{"formula": "Fe3NiB4", "sg": "No. 6", "case": "+2.4% biaxial strain in (010), no Poisson relaxation", "xc": "PBE", "density of states within about 0.2 eV of the Fermi energy [states/eV per atom]": 0.624, "spin polarisation in the vicinity of the Fermi level [%]": -47.16, "largest local magnetic moment (spin contribution) [μ_B]": 1.179, "ΔE vs. the undeformed cell [meV atom⁻¹]": 16.14, "average in-plane normal stress (+ tensile, − compressive) [GPa]": 13.22}
{"formula": "LaBiAl2O6", "sg": "I-42m", "xc": "HSE06@PBE", "calculated bandgap [eV]": 3.91}
{"formula": "VSe2", "case": "nanosheet, uniaxial Δa/a_0 = +0.5%, with a the shortest lattice vector", "xc": "PBEsol", "remark": "not the ground state; doubtful", "net magnetic moment μ [μ_B/atom]": 0.09}
{"formula": "Mo3SnS5Se3", "sg": "No. 156", "case": "-3% axial strain in the [11-20] direction", "xc": "PET-OMAD-S+D3(BJ) (machine-learned potential)", "ΔE vs. the undeformed cell [meV atom⁻¹]": 9.311, "σ_uniaxial (tensile > 0) [GPa]": -5.625}
{"formula": "ordered Sn0.5Si0.5O2", "sg": "No. 109", "case": "-0.5% axial strain in the [001] direction", "xc": "PBE", "electron effective mass m* [m_0]": 0.27}
{"formula": "TiMoS2Se2", "sg": "No. 156", "case": "(0001)-plane biaxial strain: +4.5%", "xc": "GFN1-xTB (tight binding)", "remark": "doubtful: it relaxed to a cell whose proportions differ from the given one's by over 8%", "V/N [Å³ per atom]": 20.1}
{"formula": "NaZnF3", "sg": "Pnma", "case": "-3% biaxial strain in the (001) plane", "xc": "r2SCAN", "ΔE vs. the undeformed cell [meV atom⁻¹]": 10.08, "average in-plane normal stress (+ tensile, − compressive) [GPa]": -4.670}
{"formula": "Hf2TiMoSi4", "sg": "Pmmm", "case": "at 6 GPa", "xc": "SCAN", "remark": "doubtful", "density of states within about 0.2 eV of the Fermi energy [states/eV per atom]": 0.491}
{"formula": "Ti2W3", "sg": "No. 69", "xc": "r2SCAN", "density of states within about 0.2 eV of the Fermi energy [states/eV per atom]": 1.054}
{"formula": "Sr2HfSnO6", "sg": "No. 123", "xc": "r2SCAN", "D_calc [g/cc]": 6.916, "average nearest-neighbor distance [angstrom]": 2.205, "a [angstrom]": 4.095, "lattice parameter c [angstrom]": 8.140, "⟨d_NN⟩ (Sn site, 6-fold coordination) [angstrom]": 2.040}
{"formula": "Sn3S4Se2", "case": "sheet", "xc": "PBE+D3", "ionization potential [eV]": 6.21}
{"formula": "Mo6CoAg", "sg": "No. 200", "xc": "PBEsol", "a [angstrom]": 4.912, "D_calc [g/cc]": 10.40, "average nearest-neighbor distance [angstrom]": 2.470, "shortest Co nearest-neighbour distance [angstrom]": 2.729, "longest center-to-vertex distance in the Co coordination polyhedron [angstrom]": 2.729}
{"formula": "V2SbTe2", "sg": "No. 194", "xc": "HSE06", "net magnetic moment μ [μ_B/atom]": 0.73}
{"formula": "Sr2LaTaN4", "sg": "No. 12", "xc": "PBEsol", "V/N [Å³ per atom]": 15.5}
{"formula": "ordered Ga0.5Al0.5N", "sg": "No. 156", "case": "-0.75% axial strain in the [0001] direction", "xc": "PET-OMat-S (machine-learned potential)", "V/N [Å³ per atom]": 11.1}
{"formula": "Co4InBi", "sg": "P-6m2", "xc": "PBEsol", "calculated bandgap [eV]": 0.00}
{"formula": "ordered Ge0.5Si0.5O2", "sg": "No. 69", "xc": "PBE", "remark": "doubtful", "ΔE_f [eV/atom]": -2.15}
{"formula": "Eu2NdPt9", "sg": "No. 166", "xc": "PBE+U", "a [angstrom]": 5.464, "lattice parameter c [angstrom]": 26.96}
{"formula": "Lu3Co6Ga2", "sg": "No. 229", "xc": "PBE", "ΔE_f [eV/atom]": -0.36}
{"formula": "InSbSe2Te", "sg": "R3m", "xc": "PET-OMAD-S+D3(BJ) (machine-learned potential)", "incompressibility [GPa]": 53}
{"formula": "Ga4SeS3", "sg": "P3m1", "case": "-2.4% biaxial strain in the (0001) plane, other dimensions held", "xc": "r²SCAN+D3(BJ)", "calculated bandgap [eV]": 1.89}
{"formula": "SrCaSTe", "sg": "R3m", "xc": "MACE-MPA-0 (machine-learned potential)", "Hill-averaged shear modulus G_H [GPa]": 26.12, "aggregate Young's modulus Y (VRH) [GPa]": 64.50, "second-order elastic constant C11 [GPa]": 74.53, "second-order elastic constant C12 [GPa]": 24.51, "second-order elastic constant C13 [GPa]": 25.46, "second-order elastic constant C33 [GPa]": 65.21}
{"formula": "SnTiI8", "sg": "P2", "xc": "LDA", "ΔE_f [eV/atom]": -0.90}
{"formula": "TiSiO4", "sg": "No. 216", "case": "lattice parameters set to GeSiO4 values", "xc": "AM05", "Hill-averaged shear modulus G_H [GPa]": 17.66, "aggregate Young's modulus Y (VRH) [GPa]": 50.94, "second-order elastic constant C11 [GPa]": 161.8, "second-order elastic constant C12 [GPa]": 140.8, "second-order elastic constant C44 [GPa]": 25.07}